- clean (001) surface of germanium with 2×1 periodicity, reaction SiH2I2(g) → SiH2I* + I* (dissociative adsorption; the two halves go to facing atoms of two dimer rows) at whichever two nearby dimer atoms give the lowest path (bare Ge and bare Ge), 2.56 nm² supercell: r2SCAN+rVV10 Si-Ge bond length of the newly formed bond in the product 2.39 Å, I-Ge bond length of the newly formed bond in the product 2.60 Å